Simulation summary

formula, space group, case, method, remark, result
ZrTaBa₂O₆, "P4/mmm, No. 123", at 5 GPa, DFT (PBEsol), -, volume 13.7 Å³/atom
NbYO₄, "I-4m2, No. 119", -1% uniaxial strain along [110], DFT (PBEsol), -, "energy relative to the unstrained cell 0.520 meV/atom; uniaxial stress, positive in tension -1.075 GPa"
Ga₃P₂As, "P3m1, No. 156", -, PBE0, -, computed band gap 2.73 eV
InSc₆YN₈, "Cmmm, No. 65", -, r2SCAN meta-GGA, -, hole mass (harmonic mean over directions) 0.415 m_e
TaLuO₄, "P-4m2, No. 115", at 10 GPa, DFT (PBE), without LO-TO splitting, top optical phonon 683 cm-1
ordered In₀.₅Ga₀.₅S, -, "two-dimensional structure, +3% uniaxial strain in its plane, at right angles to a shortest lattice vector, other dimensions held", PBE0@PBE, -, computed smallest direct gap 3.328 eV
Al₃Ag, "C2/m, No. 12", "+1.6% biaxial strain in the (001) plane, other dimensions held", SevenNet-l3i5 (machine-learned potential), -, "energy relative to the unstrained cell 3.999 meV/atom; mean in-plane stress, positive in tension 2.256 GPa"
Sc4InN5, R-3m, "+3% biaxial strain in the (0001) plane, other dimensions held", DFT (PBEsol), -, mean electron mass 0.39 m_e
ordered W₀.₅Mo₀.₅SeS, "P-6m2, No. 187", -, PET-MAD-S 1.6 (machine-learned potential), doubtful: it includes the strain energy of another functional's geometry, energy of formation -0.79 eV/atom
ordered Ge₀.₇Si₀.₃, "R3m, No. 160", +1.6% biaxial strain in the (10-10) plane, Tersoff (force field), -, volume 22.3 Å³/atom
ordered W₀.₅Mo₀.₅N, "Pmm2, No. 25", +1% uniaxial strain along [100], PET-OMat-S (machine-learned potential), -, volume 10.3 Å³/atom
CuAuCo, "P3m1, No. 156", at 2.5 GPa, DFT (PBE), -, density of states within about 0.2 eV of the Fermi level 0.912 states/eV per atom; largest spin moment on one atom 1.847 μB